Calculations on AlBrI3 adsorbed on the ZrAl3(110) surface, D0₂₃ structure, Al-terminated with rev-vdW-DF2 (remark: some starts fell apart, so it may be short-lived) yield a shortest I–Al bond length between adsorbate and surface of 2.89 Å, an Al-Br bond length of the adsorbed species of 2.27 Å and a longest Al–I bond in the adsorbed species of 2.62 Å.